Formula, System, Functional, Remark, Result
amorphous SiO2 with a surface OH density of 4.1 nm⁻², "band of the Si-O stretch of OH bonded to Si (the 2nd highest in wavenumber of 3 such; one mode per cell) at the reacting site after the step (O)2Hf(NEtMe)2* + H2O → (O)2Hf(NEtMe)(OH)* + HNEtMe (earlier: Hf(NEtMe)4 binds at O-H and loses NEtMe as HNEtMe, then the grafted group loses NEtMe as HNEtMe to another O-H), 1.5 nm² cell", PBEsol, "not checked against measurements; one small patch, and a learned potential made the glass; the product may have lower forms", surface-normal component of the infrared intensity per cell 48 km/mol
β-phase Si3N4 (0001) surface with areal densities of 6.0 NH2/nm² and 6.0 NH/nm², "band of the scissor of NH2 bonded to Hf and Si (2 modes per cell) at the reacting site after the step N-H* + N-HfCl3* → (N)2HfCl2* + HCl (earlier: HfCl4 binds at N-H and loses Cl as HCl), 1.5 nm² cell", r2SCAN+rVV10, not checked against measurements; the product may have lower forms, surface-normal component of the infrared intensity per cell 45 km/mol
amorphous InGaZnO4 with a surface OH density of 6.9 nm⁻², "band of the Ga-O stretch of O bonded to Ga and Si (mixed with the symmetric Si-O stretch of O bonded to Ga and Si; the lower in wavenumber of 2 such; one mode per cell) at the reacting site after the step O-H* + O-SiMe2(NMe2)* → (O)2SiMe2* + HNMe2 (earlier: SiMe2(NMe2)2 binds at O-H and loses NMe2 as HNMe2), 1.2 nm² cell", r2SCAN+rVV10, "not checked against measurements; one small patch, and a learned potential made the glass; the product may have lower forms", surface-normal component of the infrared intensity per cell 20 km/mol
"Ru(0001), with a quarter layer of O in hcp hollows (2×2)", "band of the C-H stretch of CH3 bonded to N (the higher in wavenumber of 2 such; one mode per cell) at the reacting site after the step SiMe3(NMe2) → SiMe3* + NMe2*, 1.0 nm² cell", r2SCAN+rVV10, not checked against measurements; the product may have lower forms, surface-normal component of the infrared intensity per cell 15 km/mol
"NH2/H-terminated Si(100)-(2×1) (one of each per dimer, all NH2 on the same side of the dimer row)", "band of the symmetric N-H stretch of NH2 bonded to Hf and Si (one mode per cell) at the reacting site after the step N-H* + Hf(NEtMe)4 → N-Hf(NEtMe)3* + HNEtMe, 1.2 nm² cell", PBEsol, "not checked against measurements; the product may have lower forms; rough, from few k-points", "absolute IR intensity A per cell (E ∥ surface, both directions summed) 30 km/mol"